First-principles data

SiO in C2
functional: r2SCAN
computed direct band gap: 0.77 eV